Calculations on an interstitial H atom neighboring a La-on-Hf substitution in baddeleyite-type HfO2 (charge 0, C1 symmetry, local vibrational mode: the highest of 2, mainly a stretch of O-H) with r2SCAN yield a mode kinetic energy fraction on the defect H of 0.94 and a modal KE fraction (O neighbour, 0.98 Å from defect H) of 0.06.
With TASK, we obtain for C on Si's site with added F near the interface of nitrided SiO2 on the polar faces of 4H-SiC (interface 1, nitrided SiO2 against the Si face ((0001)) of 4H-SiC, 0.7 Å into the 4H-SiC) (remark: one site in one model; a metastable level in HSE06; the same calculation in HSE06 missed its lab check) a defect level (+3/+2) above E_V of 4H-SiC of 1.20 eV, a defect level (+1/0) above E_V of 4H-SiC of 1.17 eV and a defect level (0/-1) above E_V of 4H-SiC of 1.01 eV.
With r²SCAN+rVV10, we obtain for a free-standing fluorite (Fm-3m) CeO2(100) slab with 4 cation layers (bare surfaces) (remark: not checked against measurements) a cation-plane spacing d(1–2), numbered from the outermost plane, mean of top and bottom of 2.752 angstrom and a cation-plane spacing d(2–3), numbered from the outermost plane, mean of top and bottom of 2.735 angstrom.
With PBEsol, we obtain for Sc replacing Al in the Mo(110) / a-Al2O3 / Mo(110) stack with 6.2 O atoms per nm² in excess (2.4 Å from the outermost electrode plane at interface 1, site bonded to 5 O, 8.9×10¹³ cm⁻²) (remark: one site in one model) a Bader electron transfer from the defect to the electrode of 0.04 and a net Bader charge of the Sc atom of 1.93 e.
With r²SCAN on r²SCAN+rVV10 geometries, we obtain for the reaction Hf-O + HCl → Hf-Cl + H-O of one molecule with one Hf-O bond in amorphous HfAl2O5 (at one 2.07 Å bond picked as typical, with the attacked Hf bonded to 7 O, and the leaving O to 1 Al and 2 Hf at angles of 109° and 114° to the bond) (remark: the same calculation in r2SCAN+rVV10 missed its lab check on reaction energies; a learned potential made the glass; other bonds change too; the search is unsure in glasses with a metal; the molecule falls apart with no barrier; the attacked bond doesn't fully break) an energy change on reaction, starting from the free gas and the gas-free glass (negative when favoured) of 2.12 eV.
With r²SCAN on r²SCAN+rVV10 geometries, we obtain for a slab model of the monoclinic HfO2 (-111) surface (P21/c, free-standing, 6 cation layers) (Hf-site Lu doping in the second metal layer, 2 Lu and 1 vacant O site per 44 Å² of film, uncapped) (remark: the same calculation in r2SCAN+rVV10 missed its lab check; includes a move of the O vacancy to the surface) an E_seg of Lu from mid-film, negative = favorable of -0.493 eV per Lu.
Calculations on Ga and Gd co-doped wurtzite AlN (16.7% and 16.7% of cation sites, respectively) (zero stress, single Al32Ga8Gd8N48 SQS, homogeneous polarization switching via the nonpolar h-BN-like phase) with PBEsol (remark: not checked against measurements) yield a ferroelectric switching barrier of 245.9 meV per formula unit and an energy of the polarization-reversed state with respect to the starting state, for a fixed dopant arrangement of 1.7 meV per formula unit.
With binary-encounter-Bethe (BEB) theory on G0W0 levels//ωB97X-D3(BJ), we obtain for gaseous SiH2(NH2) (name: amidodihydridosilicon) (remark: not checked against measurements) a total electron-impact ionization cross section at 8 eV of 0.0314 Å², a total electron-impact ionization cross section at 10 eV of 0.346 Å², a total electron-impact ionization cross section at 12 eV of 0.714 Å², a total electron-impact ionization cross section at 15 eV of 1.67 Å², a total electron-impact ionization cross section at 20 eV of 3.34 Å² and a total electron-impact ionization cross section at 30 eV of 5.58 Å².
Calculations on an interstitial Mo atom in MgZn7Se8 [F-43m, cubic] (alloy with an ordered atomic arrangement) with HSE06 (remark: a lower state may be missing; a further charge may be stable; this method missed its lab check) yield a most positive stable charge state of 3 e and a q_min (lowest stable charge state) of 0.00 e.
Calculations on an O atom (neighbours Ga at 1.90 Å (which has 4 O), Ga at 2.02 Å (6 O), In at 2.08 Å (5 O), In at 2.49 Å (6 O)) in non-crystalline In-Ga oxide of metal composition In:Ga = 1:2 (non-defective cell, melt-quench realization 6, spectrum broadened by 1 eV, photon energies calibrated using the experimental ZnO peak) with LAK with a full core hole on r²SCAN geometries (remark: not checked against measurements; a learned potential made the glass) yield an O K-edge σ_abs at peak 1 of 3 of 1.17 Mb, an O K-edge absorption cross section at the 2nd of 3 peaks of 0.78 Mb and a maximum cross-section of the 3rd of 3 peaks in the O K-edge absorption spectrum of 0.84 Mb.
Calculations on interstitial boron near the interface between amorphous Al2O3 and the underlying amorphous InGaZn4O7 (distance to interface 1 = 1.2 Å, in a-InGaZn4O7, CN(O) = 3 at q = +3, CN(O) = 3 at q = +1) with r2SCAN (remark: one site in one model; one charge is only metastable; not converged with the cell's size; its depth differs with its charge; the same calculation in HSE06 missed its lab check) yield a (+3/+2) charge transition level above the a-InGaZn4O7 VBM of 3.76 eV.
Calculations on a single oxygen vacancy with an added NH unit near the amorphous HfO2/amorphous In2O3 heterointerface (1.3 angstroms inside the In2O3 (amorphous) from interface 1) with HISS (remark: one site in one model; the glass itself may hold the carrier; the passivant doesn't stay bonded at the defect; the defect moves or rebonds away from this site; an unsure charge correction; its depth differs with its charge; the same calculation in HSE06 missed its lab check) yield a (+5/0) charge transition level above the a-In2O3 VBM of 2.57 eV.
With rev-vdW-DF2//r²SCAN+rVV10, we obtain for the reaction H2 → H* + H* (dissociative adsorption) on pristine InP(110) surface (lateral cell area of 1.47 nm²) (remark: r2SCAN+rVV10 missed its lab check on barriers) an activation energy with respect to the adsorbed reactant of 1.48 eV, a transition-state energy relative to the separated reactants of 1.41 eV, a barrier for the reverse reaction of 1.16 eV and an energetic span δE, max(E_j − E_i) with state j after state i of 1.48 eV.
With DD-PBE0 on HSE06 geometries, we obtain for a Mn-on-Ga substitution neighboring an Al-on-Ga substitution in α-GaN (charge -1, spin 5/2, about C1 symmetry, nucleus: Ga with 4 N at 1.91 to 1.96 Å, 3.19 Å from the atom with the most spin) an e²qQ/h for ⁶⁹Ga of -10.2 MHz and a ∫(ρ↑ − ρ↓) dV over the atom's Voronoi cell of 0.007 electrons.
With r²SCAN ΔSCF on r²SCAN+rVV10 geometries, we obtain for an F atom (bonded to W, and to Zr of the surface; one of 3 alike) of intact adsorbed WF6 on hydroxylated (-111) face of monoclinic-phase ZrO2 bearing 4.5 bridging OH groups per square nanometer (areal coverage of 0.75 per square nanometer) (remark: its lab check passed, but had no case like this; a bond of the surface opens) a F 1s BE (vs. E_vac of the adsorbate-free surface, one-point calibration to experiment) of 689.76 eV.
Calculations on an interstitial F atom in Al2SbAs [P-4m2, tetragonal] (alloy with an ordered atomic arrangement) with r²SCAN+rVV10 yield a shortest F–Al separation, defect charge +1 of 1.76 angstrom and a shortest F–Al separation, defect charge 0 of 1.97 angstrom.
With rev-vdW-DF2, we obtain for gaseous Rh(C12H21Si)(C5H11Si)2 (C12H21Si has SMILES Cc1c(C)c([Si](C)(C)C)[c-](C)c1C, C5H11Si has SMILES [CH-]=C[Si](C)(C)C) (from the crystal with space group P212121, 4 formula units per primitive cell) a molecular dipole moment of 2.27 D and a mean distance between bonded rhodium and carbon atoms of 2.209 angstrom.
With r2SCAN, we obtain for substitutional Mg on an Ga site with added H near the amorphous HfO2/amorphous InGaZnO4 interface (3.1 angstroms inside the InGaZnO4 (amorphous) from interface 1) (remark: one site in one model; the glass itself may hold the carrier; involves a charge at which the stack's own anions bond to each other; its depth differs with its charge; the same calculation in HSE06 missed its lab check) a (+2/0) charge transition level above the a-InGaZnO4 VBM of 0.51 eV.
Calculations on the reaction NiCp(NO)* → Ni(cyclo[CCHCHCHCH])(NO)* + H* on Al/Ni-terminated NiAl(110) precovered with 10.7 H per nm² (lateral cell area: 0.94 nm²) with r²SCAN+rVV10//rev-vdW-DF2 (remark: the same calculation in rev-vdW-DF2 missed its lab check on clean surfaces' barriers; the barrier may be too high, as the path starts above the reactants' lowest state; the layer rearranges into a higher form than its reference, and a lower one may exist) yield an E_a,app (from the gas-phase reactant) of -0.06 eV and a change in apparent activation energy relative to the clean surface, both measured from the gas phase of 0.91 eV.
With r²SCAN+rVV10, we obtain for the reaction Si-H + CH3OH → Si-OCH3 + H2 of one molecule with one Si-H bond in amorphous hydrogenated silicon carbide (a-SiC:H) containing 42 at.% hydrogen (Si40C44H60 model) (at one 1.48 Å bond picked as typical, with the attacked Si bonded to 1 H, 1 C and 2 Si, and the leaving H to 1 Si, with the molecule beside it, before it reacts) (remark: the glass is a bond-switching model) a r(Si_attacked–H_leaving) of 1.49 angstrom, a d(Si–O) between the attacked atom and the O from the molecule of 4.06 angstrom, a distance between the O of the molecule and the transferred H of 0.97 angstrom and a H···H separation (leaving atom to transferred atom) of 2.59 angstrom.
Calculations on the reaction SiH3CH3* → SiH2CH3* + H* on Si-terminated Mo3Si(110) precovered with 17.7 F per nm² (1.35 nm² cell) with rev-vdW-DF2 (remark: the surface itself rearranges; the layer rearranges into a higher form than its reference, and a lower one may exist) yield a breaking Si-H bond distance at the TS of 2.36 angstrom, a magnitude of the TS imaginary frequency with the slab atoms held fixed of 349 cm-1, a transition-state net Bader charge of the adsorbate of -0.09 e and a ΔE_ZPE‡ for the forward reaction of -0.03 eV.
Calculations on SiCl4 adsorbed on Si-terminated PtSi(011) (axes b < a < c) precovered with 3.8 PF3 per nm² (lateral cell area: 1.58 nm²) with rev-vdW-DF2 (remark: the layer has a lower arrangement that the search missed) yield a net atoms-in-molecules (AIM) charge of the adsorbate of 0.01 e, a ΔΦ (after minus before adsorption) of -0.06 eV and a largest harmonic frequency of the adsorbed species of 593 cm-1.
Calculations on anatase TiO2 with 2 In for Ti and 1 Mo for Ti in 16 formula units (lowest arrangement found, stress-free) with HSE06 on r²SCAN+rVV10 geometries (remark: the same calculation in r2SCAN+rVV10 missed its lab check; the rutile cell can't hold a distortion that may lower it; these methods wrongly put other TiO2 phases below rutile) yield an energy relative to rutile of -63.2 meV per formula unit.
With RPBE//rev-vdW-DF2, we obtain for CH2OH adsorbed on the Rh(211) surface precovered with 9.4 × 10^14 CO/cm² (lateral cell area: 1.07 nm²) (remark: the same calculation in rev-vdW-DF2 missed its lab check on clean surfaces) an energy of formation from CH4(g), H2O(g) and H2(g) of 2.74 eV and an adsorption energy relative to that on the clean surface (positive = destabilized) of 1.39 eV.